Simulation summary

crystal & space group & case & theory & remark & result \\
\hline
cubic intermetallic Al3Sc & Pm-3m & random substitution of aluminum by chlorine, 2.9 defects per 100 lattice sites, i.e. 4% of the Al sublattice & LDA on PBEsol geometries & - & Fermi-level DOS per atom 0.36 states/(eV atom) \\
Ru self-diffusion along the coincidence interface of Ru(0001) with Al-terminated α-Al2O3(0001) & - & surface cell ratio 3:1, misorientation 30°, ε1 = -1.6% and ε2 = -1.6% in Al2O3 & RPBE & the same calculation in r2SCAN missed its lab check; an idealized interface; the cell's two interfaces act on each other across the thin layer & Em of the Ru self-interstitial along [2-1-10] 1.45 eV; Em of the Ru self-interstitial along [01-10] 1.45 eV \\